Simulation summary

crystal	system	method	remark	surface segregation energy of the solute at the Ti fracture surface relative to a substitutional site in bulk Mo (negative = favorable) [eV]
Cu solute at the CSL-matched Mo(110)‖Ti(0001) interface	areal solute density 1/1.05 nm⁻², commensurate 15:14 surface cells, θ = 0.4°, ε(Ti) = 1.4%, -0.6%	r²SCAN	not checked against measurements; an idealized interface, with no sites tried inside the Ti; the partner has distorted; may depend strongly on the coverage; the host has moments that may be an artifact	-0.69